[HSE06] Mg4 O5 Sr1 in C2/m, monoclinic: calculated lowest direct bandgap = 5.140 eV
[PBEsol] Rb4 Se1 Te3 in Pm, monoclinic, (001) in-plane biaxial strain of +3%: calculated lowest direct bandgap = 1.068 eV
[HSE06] Mg6 S1 Se1 Te4 in P3m1, trigonal, under +1.12% shear between [0001] and [11-20]: calculated lowest direct bandgap = 2.651 eV, directionally averaged hole effective mass (harmonic mean) = 0.574 mₑ, total energy per atom referenced to zero strain = 0.151 meV/atom, τ_shear = 0.140 GPa
[PBEsol] ilmenite-type CaSnO3: calculated lowest direct bandgap = 3.345 eV
[r2SCAN0] Ga2 N5 Sc3 in C2/m, monoclinic, (010) in-plane biaxial strain of +3%: calculated lowest direct bandgap = 3.947 eV
[HSE06+D3] C16H4Br4N4 in P-1, triclinic, (100) biaxial strain, ε∥ = +3.6%, ε⊥ = 0: calculated lowest direct bandgap = 2.443 eV, directionally averaged hole effective mass (harmonic mean) = 1.989 mₑ, total energy per atom referenced to zero strain = 2.047 meV/atom, mean in-plane stress (negative in compression) = 0.661 GPa
[HSE06] Ag1 La1 S2 Se1 Sr1 in Cmcm, orthorhombic: calculated lowest direct bandgap = 2.742 eV
[LC-ωPBE] C40 CrSi2, (0001) in-plane biaxial strain of -1.5%: calculated lowest direct bandgap = 6.188 eV; vs measured: unstrained CrSi2 (P6222): smallest direct gap 0.67 eV (optical absorption)
[HSE06] Bi1 La1 O4 in C2/c, monoclinic, +1% uniaxial deformation along [010], cell otherwise fixed: calculated lowest direct bandgap = 2.650 eV, total energy per atom referenced to zero strain = 0.467 meV/atom, axial stress under uniaxial loading (tensile positive) = 1.527 GPa
[B3LYP] YAlTa2O8 in I-4: calculated lowest direct bandgap = 5.315 eV
[RS-DDH] I2 O1 S1 in P21/m, monoclinic, keeping the SOBr2 lattice: calculated lowest direct bandgap = 1.454 eV
[TM] Pd1 S5 in C2/m, monoclinic: calculated lowest direct bandgap = 0.772 eV